Simulation summary

formula	case	functional	remark	result
the aqueous oxidation of the Si-H bond of Si(OSiH3)3-H (a cluster model of silicon's native oxide) by H2O2 with HCl	3 further explicit waters, etchant at 1 mol/L, its parts already together, multistep oxidation	ωB97M-V/SMD//B3LYP-D4	this method missed its lab check; in ωB97M-V/SMD it lies below a neighboring minimum, so is no barrier from that side	Gibbs energy of the first transition state relative to the separated reactants (Si-O forms and H transfer, 25 °C) 86.1 kJ/mol
Si-O cleavage by HF(aq) in SiH(SiH3)2-OH (cluster model of Si)	3 additional explicit water molecules, 1 M etchant, associative mechanism	r²SCAN-D4/SMD//B3LYP-D4	this method missed its lab check; in ωB97M-V/SMD it lies below a neighboring minimum, so is no barrier from that side	Gibbs energy of the first transition state relative to the separated reactants (Si-F forms and 2 H transfers, 25 °C) 50.4 kJ/mol; Gibbs energy of the second transition state relative to the separated reactants (Si-O breaks and 2 H transfers, 25 °C) 51.8 kJ/mol
Si–N bond cleavage by HF together with H3O⁺ in the silicon nitride cluster model Si(OH)3-NHSi(OH)3 in aqueous solution	3 additional explicit water molecules, 1 M preassociated etchant, associative pathway	PBE0-D3(BJ)/SMD//B3LYP-D4	this method missed its lab check; in ωB97M-V/SMD it lies below a neighboring minimum, so is no barrier from that side	Gibbs energy of the first transition state relative to the separated reactants (Si-F forms and 2 H transfers, 25 °C) 22.9 kJ/mol
the aqueous cleavage of the Si-Br bond of Si(SiH3)3-Br (a cluster model of silicon after a halogen's etch) by water (helped by H3PO4)	3 further explicit waters, etchant at 1 mol/L, associative path	r²SCAN-D4/SMD//B3LYP-D4	this method missed its lab check; no saddle was found, so a constrained structure stands in for it	Gibbs energy of the first transition state relative to the separated reactants (Si-O forms, 25 °C) 42.1 kJ/mol
the aqueous oxidation of the Ge-H bond of Ge(GeH3)F2-H (a cluster model of germanium) by HO2⁻	3 further explicit waters, etchant at 1 mol/L, multistep oxidation	r²SCAN-D4/SMD//B3LYP-D4	this method missed its lab check; no saddle was found, so a constrained structure stands in for it	Gibbs energy of the first transition state relative to the separated reactants (Ge-O forms, 25 °C) 19.4 kJ/mol
aqueous cleavage of the B-N bond of B(OH)2-NHB(NH2)2 (a cluster model of boron nitride) by water	associative reaction in pure water with 3 more waters included explicitly	DLPNO-CCSD(T)/CBS//B3LYP-D4 plus ωB97M-V/SMD solvation	this method missed its lab check; in ωB97M-V/SMD it lies below a neighboring minimum, so is no barrier from that side	Gibbs energy of the first transition state relative to the separated reactants (B-O forms, 25 °C) 64.5 kJ/mol
F⁻-induced Si–C bond scission in SiF3–CH3 (low-k SiCOH cluster model) in aqueous solution	4 additional explicit water molecules, 1 M etchant, associative mechanism	DLPNO-CCSD(T)/CBS//B3LYP-D4 plus ωB97M-V/SMD solvation	this method missed its lab check; no saddle was found, so a constrained structure stands in for it; in ωB97M-V/SMD it lies below a neighboring minimum, so is no barrier from that side	Gibbs energy of the first transition state relative to the separated reactants (Si-F forms, 25 °C) 30.6 kJ/mol
the aqueous cleavage of the Si-Cl bond of Si(SiH3)3-Cl (a cluster model of silicon after a halogen's etch) by F⁻	3 further explicit waters, etchant at 1 mol/L, associative path	PBE0-D3(BJ)/SMD//B3LYP-D4	this method missed its lab check; no saddle was found, so a constrained structure stands in for it; in ωB97M-V/SMD it lies below a neighboring minimum, so is no barrier from that side	Gibbs energy of the first transition state relative to the separated reactants (Si-F forms, 25 °C) 34.9 kJ/mol
the aqueous oxidation of the Si-H bond of Si(GeH3)(SiH3)(OH)-H (a cluster model of SiGe) by H2O2	3 further explicit waters, etchant at 1 mol/L, multistep oxidation	r²SCAN-D4/SMD//B3LYP-D4	this method missed its lab check; in ωB97M-V/SMD it lies below a neighboring minimum, so is no barrier from that side	Gibbs energy of the first transition state relative to the separated reactants (Si-O forms and H transfer, 25 °C) 56.0 kJ/mol
aqueous oxidation of the Si-H bond of Si(OSiH3)2(SiH3)-H (a cluster model of silicon's native oxide) by H2O2	3 additional explicit water molecules, 1 M etchant, stepwise oxidation	ωB97M-V/C-PCM//B3LYP-D4	this method missed its lab check; in ωB97M-V/SMD it lies below a neighboring minimum, so is no barrier from that side	Gibbs energy of the first transition state relative to the separated reactants (Si-O forms and H transfer, 25 °C) 67.4 kJ/mol
aqueous wet-etch step in which water breaks the Si-F bond of the post-halogen-etch silicon model cluster Si(SiH3)3-F	associative reaction in pure water with 6 more waters included explicitly	r²SCAN-D4/SMD//B3LYP-D4	this method missed its lab check; no saddle was found, so a constrained structure stands in for it	Gibbs energy of the first transition state relative to the separated reactants (Si-O forms, 25 °C) 33.8 kJ/mol
wet-chemical oxidation of the Ge-Ge bond in a Ge(GeH3)3-GeH3 cluster representing germanium by aqueous HO2⁻	3 additional explicit water molecules, 1 M etchant, stepwise oxidation	ωB97M-V/C-PCM//B3LYP-D4	this method missed its lab check; no saddle was found, so a constrained structure stands in for it	Gibbs energy of the first transition state relative to the separated reactants (Ge-O forms and Ge-Ge breaks, 25 °C) 56.2 kJ/mol